Computed values

the aqueous cleavage of the Si-N bond of Si(NH2)2F-NHSiH3 (a cluster model of silicon nitride) by HF, 2 further explicit waters, etchant at 1 mol/L, associative path; r2SCAN-D4/SMD//B3LYP-D4 (remark: this method missed its lab check); Gibbs free energy of the reactant complex relative to the separated reactants at 25 °C: 12.0 kJ mol⁻¹; Gibbs free energy of the first intermediate (adduct) relative to the separated reactants at 25 °C: -57.6 kJ mol⁻¹; ΔG‡ of TS2 measured from the separated reactants at 25 °C (Si–O formation with 2 H transfers): -9.7 kJ mol⁻¹; second-intermediate free energy referenced to the free reactants (adduct, 25 °C): -90.4 kJ mol⁻¹; Int3 adduct free energy vs. free reactants (25 °C): -46.3 kJ mol⁻¹; Gibbs free energy change at 25 °C from the separated reactants to transition state 4 (H-transfer step): -47.1 kJ mol⁻¹
gas-phase EI fragmentation pathway SnCl(OH)2 + e⁻ → [SnCl(OH)]⁺ + OH + 2e⁻; B2GP-PLYP-D3(BJ)//ωB97X-D3(BJ) (remark: not checked against measurements); minimum energy thermochemically required for the reaction at 0 K: 11.49 eV
an isolated pair of neutral Cr atoms, lowest electronic state found, head-on collision, by centre-of-mass energy; scalar-relativistic PBE0 (remark: not checked against measurements); r_min at 1 eV: 1.624 Å; r_min at 3 eV: 1.438 Å; r_min at 10 eV: 1.248 Å; r_min at 30 eV: 1.077 Å; r_min at 100 eV: 0.871 Å; r_min at 300 eV: 0.686 Å
H transfer from adsorbed SiHF to the Si/Ti-terminated C54-TiSi2(131) surface (unit cell with a < b < c) to give SiF* and H*; optB88-vdW//rev-vdW-DF2 (remark: not checked against measurements); reaction energy relative to isolated adsorbed species, without coadsorbate interactions: 0.16 eV
gas-phase reaction Ru(chd)(CO)2 + Si(OOH)(OSiH3)3 → RuH(OOSi(OSiH3)3)(chd)(CO)2, second reactant: a molecular model of a hydroperoxide; surface modeled: silica; chd: 1,3-cyclohexadiene; ωB97X-D3(BJ) (remark: a species has a lower, rearranged form); hydrogen–oxygen distance across the broken bond in the product: 2.46 Å; BO_Mayer(H–O) of the broken bond in the product: 0.00; length of the newly formed Ru–H bond in the product: 1.56 Å; MBO of the newly formed Ru–H bond in the product: 0.90; length of the newly formed Ru–O bond in the product: 2.08 Å; MBO of the newly formed Ru–O bond in the product: 0.41
bare Si(100), with buckled dimers (p(2×2)) versus amorphous Al2O3 with 7.2 OH per nm², initial uptake of SiCl4 with no inhibitor, precursor at 10 Pa; transition-state theory on rev-vdW-DF2//r2SCAN+rVV10 (no better than guessing on published processes) (remark: this method missed its lab check on sticking probabilities; first steps on ideal surfaces, not a film's selectivity; one patch of a glass that a learned potential made; the limits are for a further step that takes 1 s or no time; the slab has a lower form; this approach missed its lab check on selectivity; uptake on Al2O3 may be too high; uptake on bare Si may be too low); lower limit of log₁₀[r_uptake(bare Si)/r_uptake(Al2O3)] at 600 °C: -2.4; upper limit on the base-10 logarithm of the ratio of precursor uptake rates on bare silicon versus Al2O3 at 600 °C: -1.0
monoclinic P21/c ZrO2 doped with 12.5% Si on the cation sites, stress-free, Zr28Si4O64 SQS supercell, one configuration; PBEsol (remark: not checked against measurements; the monoclinic phase is strongly distorted; a more distorted form of the stress-free monoclinic phase is lower); min(a_pc, b_pc, c_pc): 5.072 Å; middle pseudocubic lattice parameter: 5.085 Å; longest pseudocubic axis: 5.328 Å
gas-phase reaction SiMe3(OiPr) → SiMe3(OH) + propene; r2SCAN-D4//PBE0-D3(BJ) (remark: not checked against measurements); heat of reaction at 298 K (ΔH, negative if exothermic): 65.1 kJ mol⁻¹
α-quartz SiO2(0001) with 9.7 geminal silanols per nm², following Cl-for-OH substitution at 9.7 per nm², surface unit cell of 1.44 nm²; RPBE//r2SCAN+rVV10 (remark: a rebuilt layer, which a real surface needn't reach); ΔV_vac relative to the unmodified surface, referenced to the bulk-like potential in the slab interior: 0.38 eV
monoclinic hafnia (P21/c), hydrogen interstitial defect paired with a nitrogen interstitial defect, charge +1, spin 1/2, about C1 symmetry, nucleus: Hf with 7 O at 2.07 to 2.29 Å and 1 N at 2.69 Å, 2.69 Å from the atom with the most spin; r2SCAN on HSE06 geometries (remark: this charge is never the stable one); net spin within the atom's Voronoi cell: -0.001 electrons
gaseous WCp, name: (cyclopentadienyl)tungsten; ωB97M-V without VV10//ωB97X-D3(BJ) (remark: a ground state's spin is unsure; a structure keeps a stray imaginary mode); molecular dipole moment: 1.56 D
an isolated pair of neutral Nb and Au atoms, lowest electronic state found, relative to the separate atoms; scalar-relativistic PBE0 (remark: not checked against measurements); interaction energy at a separation of 0.35 Å: 10837.5 eV; interaction energy at a separation of 0.4 Å: 7451.8 eV; interaction energy at a separation of 0.45 Å: 5201.6 eV; interaction energy at a separation of 0.5 Å: 3693.8 eV; interaction energy at a separation of 0.6 Å: 2008.0 eV; interaction energy at a separation of 0.7 Å: 1167.3 eV
amorphous Ga-Zn mixed oxide with a molar Ga-to-Zn ratio of 1:2, O atom (bonded to 4 Zn; 2.13 Å from the defect) at an O vacancy holding one H (charge -1; as H on metal; the missing O was bonded to 4 Zn; nearest metals Zn at 1.6 Å, Zn at 1.8 Å, Zn at 1.9 Å, Zn at 2.1 Å and Zn at 2.9 Å); r2SCAN (remark: such values missed their lab check; a learned potential made the glass; it may ionize in a larger cell; metals trap two of the electrons, and in HSE06 such forms are almost never as stable as charge +1); ¹⁷O quadrupolar coupling constant C_Q: 0.38 MHz; electric field gradient asymmetry parameter: 0.45
bare Cu2O(111); r2SCAN+rVV10 (remark: the surface is metastable, as it has a lower form; a thin slab's edges, which may be those of its other face); E_VBM vs. vacuum level: -5.16 eV; conduction band minimum relative to the vacuum level: -4.29 eV
amorphous Si3N4 with 4.3 NH2 and 4.3 NH per nm², etch step (*N)3Si(NH2) + HF(g) → (*N)2SiF(NH2) + *NH (HF breaking the Si-N back bond, with a neighbouring group of the surface as the proton's relay), at the Si that starts bonded to N at 1.73, N at 1.73, N at 1.79 and N at 1.79 Å, whose 1.79 Å bond breaks, 1.16 nm² cell; rev-vdW-DF2//r2SCAN+rVV10 (remark: not checked against measurements; one patch of a glass that a learned potential made; one site of one small amorphous model; the surface is metastable, as it has a lower form); energy of adsorption before reaction (negative = favourable): -0.97 eV; product energy relative to the separated reactants at the best site found: -1.98 eV
N on O's site in amorphous Ga2O3, at an O site originally bonded to Ga at 1.90 Å, Ga at 1.90 Å, Ga at 1.98 Å; HISS (remark: a learned potential made the glass; not checked against measurements, and a related check on crystals missed; one site in one model); reaction energy for filling the oxygen vacancy with ½N2 (charge state 0 → -1, Fermi level at the CBM, negative if favorable): -1.45 eV; reaction energy for filling the oxygen vacancy with ½N2 (charge state +2 → -1, Fermi level at the CBM, negative if favorable): -3.53 eV
polar orthorhombic (Pca21) Hf0.5Zr0.5O2 with N on 1.56% of the anion sites and F on 1.56% of the anion sites, stress-free, Hf16Zr16O62NF SQS supercell, one configuration; r2SCAN (remark: not checked against measurements); arithmetic mean of the Voigt and Reuss bulk moduli: 215 GPa; arithmetic mean of the Voigt and Reuss shear moduli: 111 GPa
gaseous AlMe2(CF3), name: dimethyl(trifluoromethyl)aluminium; B2GP-PLYP-D3(BJ)//ωB97X-D3(BJ) (remark: an electronic state is unsure); IE_v: 10.62 eV
mono-H-terminated Si(100)-(2×1) (one H bonded to each dimer atom), etch step (*Si)2Si(OH)2 + H2O(g) + NH3(g) → (*Si)Si(OH)3 + *SiH + NH3(g) (H2O breaking the Si-Si back bond, with NH3 as the proton's relay; once the site has reacted with 1 H2O), surface unit cell of 1.18 nm²; HSE06-D3(BJ)//r2SCAN+rVV10 with a CCSD(T) cluster correction (remark: r2SCAN+rVV10 missed its lab check on barriers; a higher saddle may lie on the way; the saddle covers only part of the step); activation barrier relative to the adsorbed state: 1.13 eV; transition state energy with respect to the separated reactants: 0.18 eV; reverse barrier height referenced to the adsorbed products: 1.47 eV
polar o-HfO2 with 12.5% of the cations replaced by Ce, (111)-oriented film, ε = +2% (biaxial), one Hf28Ce4O64 special quasirandom structure, monodomain, x1 along the long cell axis, x3 along P referenced to fluorite; LDA (remark: not checked against measurements); stiffness coefficient C44: 83 GPa; stiffness coefficient C55: 73 GPa; stiffness coefficient C66: 108 GPa
bare W(110), full inhibitor layer of pentanenitrile (bound by BuCN → C5H8N* + ½ H2), 1.48 nm² cell, 2.7 molecules per nm²; r2SCAN+rVV10 (remark: this method missed its lab check on layers' densities and losses); mean ΔE_rxn per molecule: -3.30 eV; reaction energy for refilling the vacancy left by the most weakly bound molecule: -2.73 eV
thermal ALD of IrSi on its own Si-terminated (011) facet (lattice parameters c > a > b) with Ir(acac)(CO)2 in the first half-cycle and SiH3Cl in the second, doses: 10 Pa for 2 s then 100 Pa for 10 s, with 5 s purges, acac: acetylacetonate; a mean-field microkinetic model on RPBE//rev-vdW-DF2 (worse than guessing on published processes) (remark: this model missed its lab check; growth from the precursor alone may be false; the precursor already loosens a ligand as it lands; the model has no sink for the precursor's carbon, so any that stays limits growth; some by-products' volatility is assumed; saturation is unsure, as dense layers rebuild the surface; self-limited growth); net areal density of Ir atoms added per cycle at 400 °C: 5.3 atoms/nm²; net areal density of Si atoms added per cycle at 400 °C: 6.1 atoms/nm²
4H-silicon carbide (P63mc), hydrogen interstitial defect paired with a nitrogen interstitial defect, 4H polytype, charge +1, spin 1/2, about Cs symmetry, nucleus: H with 1 C at 1.09 Å, part of the defect, 1.98 Å from the atom with the most spin; r2SCAN on HSE06 geometries; isotropic component of the ¹H hyperfine tensor: -14.3 MHz; ¹H dipolar hyperfine coupling T (A∥ = a_iso + 2T): 5.54 MHz; net spin within the atom's Voronoi cell: 0.008 electrons
amorphous InGaZnO4 generated with a cooling rate of 3 K/ps, Ga atom (bonded to 4 O; 3.33 Å from the defect) at interstitial H (charge +1; as a hydroxyl; nearest metals Zn at 2.4 Å, Zn at 2.5 Å, In at 2.6 Å, In at 2.8 Å and Ga at 3.3 Å); LAK on r2SCAN geometries (remark: such values missed their lab check; a learned potential made the glass); ⁷¹Ga QCC (C_Q): 22.0 MHz